r²SCAN+rVV10 gives GeP (space group No. 36) an E_f of 0.0 eV/atom. In experiments on GeP (C2/m), the formation enthalpy is -21 kJ/mol (298.15 K).
r2SCAN gives GaY4TeS2 (space group No. 10) an elastic shear modulus of 42.8 GPa, a Young's modulus (Y) of 108 GPa, a Poisson's ratio ν of 0.26, a mass density of 5.25 g/cm³, a bulk modulus −V(∂P/∂V) of 73.5 GPa and a universal elastic anisotropy (AU) of 1.2.
r²SCAN+rVV10 predicts that Ca2AgSb2 (space group C2/m) has a cell volume per atom of 27 A^3/atom.
r²SCAN+rVV10 gives C3H6Cl4CuN2O (space group No. 14) an occupation n_2p per N atom of 3.1, a centroid of the occupied N 2p PDOS (E_VBM = 0) of -6.59 eV, an occupation n_1s per H atom of 0.4, a centroid of the occupied H 1s PDOS (E_VBM = 0) of -7.56 eV, an occupation n_3p per Cl atom of 5.4 and a centroid of the occupied Cl 3p PDOS (E_VBM = 0) of -2.51 eV.
r²SCAN+rVV10 predicts that PaAuKTe4 (space group No. 11) has a D(EF) with spin-orbit interaction of 0.38 per eV per atom.
r²SCAN+U+rVV10 predicts that TlTiVCl6 (space group C2/c) has a NN Ti–Cl separation of 2.43 angstrom, a NN V–Cl separation of 2.48 angstrom and a NN Tl–Cl separation of 3.13 angstrom.
r2SCAN gives Ga2AgMg (space group No. 15) a Re(ε) at 633 nm of -26 and an imaginary dielectric function ε2(633 nm) of 25.
r²SCAN+rVV10 predicts that PbTl6Cl8 (space group No. 148) has an occupation n_3p per Cl atom of 5.4 and a centroid of the occupied Cl 3p PDOS (E_VBM = 0) of -1.81 eV.
r2SCAN gives CrWSi4 (space group No. 12) an elastic shear modulus of 196 GPa, a Young's modulus (Y) of 454 GPa, a Poisson's ratio ν of 0.16, a mass density of 7.66 g/cm³, a bulk modulus −V(∂P/∂V) of 220 GPa and a universal elastic anisotropy (AU) of 0.15.
r2SCAN predicts that Ga2Sn3 (space group I4/mmm) has an E_f of 0.2 eV/atom.
r2SCAN predicts that GaCsHP3O10 (space group No. 29) has an E_f of -2.3 eV/atom.
r²SCAN+rVV10 gives BiBa4OTe (space group No. 63) an avg. Bader vol. (Ba) of 30.5 Å3, an avg. Bader vol. (Bi) of 59.4 Å3, an avg. Bader vol. (O) of 17.0 Å3 and an avg. Bader vol. (Te) of 55.4 Å3.
r2SCAN predicts that Ga2Ba3N4 (space group No. 52) has a C11 of 134 GPa, a C12 of 53.5 GPa, a C13 of 67.3 GPa, a C22 of 169 GPa, a C23 of 29.5 GPa and a C33 of 120 GPa.
r2SCAN predicts that RuAsP (space group No. 31) has an avg. Bader vol. (Ru) of 14.8 Å3, an avg. Bader vol. (As) of 16.9 Å3 and an avg. Bader vol. (P) of 15.4 Å3.
r2SCAN gives PtNi3 (space group No. 25) a Re(ε) at 633 nm of -16 and an imaginary dielectric function ε2(633 nm) of 22.
r2SCAN predicts that GaZn6AuBa2 (space group No. 12) has an occupation n_5p per Ba atom of 6.0, a centre of gravity of the occupied Ba 5p states with respect to the Fermi energy of -14.11 eV, an occupation n_5d per Au atom of 9.8, a centre of gravity of the occupied Au 5d states with respect to the Fermi energy of -5.03 eV, an occupation n_3d per Zn atom of 10 and a centre of gravity of the occupied Zn 3d states with respect to the Fermi energy of -7.56 eV.
r2SCAN gives MgBi2O4 (space group No. 12) a C44 of 35.0 GPa, a C55 of 48.6 GPa, a C66 of 18.0 GPa, a C15 of -3.7 GPa, a C25 of 2.8 GPa and a C35 of -17.6 GPa.
r2SCAN predicts that ordered BaMg0.5Zn1.5Al2 (space group No. 115) has an unscreened intraband plasma energy of 4.82 eV, a smallest principal value of unscreened ħω_p of 4.50 eV, a lowest volume plasmon energy Ep of 11.22 eV, a LSPR quality factor −ε′/ε″ (λ = 633 nm) of 0.18, a solar absorptivity of the opaque material of 40 % and a luminous transmittance T_lum for a 10 nm thin film of 25 %.
r²SCAN+rVV10 gives C26H32N8O6S2 (space group No. 2) an E(VB) − E(VB−1) of 0.00 eV.
HSE06 gives Cd2CaRb3F9 (space group No. 164) a calculated Eg (direct) of 6.35 eV and a calculated band gap including spin-orbit coupling of 6.35 eV.
r2SCAN gives Sc2La3S7 (space group No. 8) a C46 of -6.0 GPa.
r²SCAN+U predicts that Mn2Li3Cl8 (space group No. 12) has a net spin moment of 0.7 μB/atom.
r2SCAN predicts that RhCoLaSi2 (space group No. 119) (remark: metallic, and in good metals electrons carry most of the heat) has a B/G of 1.71, a longitudinal sound velocity vL of 5.48 km s⁻¹, a transverse acoustic velocity of 3.14 km s⁻¹, an average elastic wave velocity vm of 3.49 km s⁻¹, a Debye temperature (ΘD) of 403 K and a theoretical minimum κL of 0.99 W m-1 K-1.
r2SCAN gives ZnBeSe2 (space group Pmc21) a NN Be–Se separation of 2.23 angstrom and a NN Zn–Se separation of 2.43 angstrom.